Simulation summary

| compound | space group | case | theory | average linear-response Hubbard U (r2SCAN) [eV] | metal–ligand ⟨V⟩ (LR, r2SCAN) [eV] |
|---|---|---|---|---|---|
| CuMnVO₄ | Cmcm | element: Mn | r2SCAN+U+V | 6.51 | 1.07 |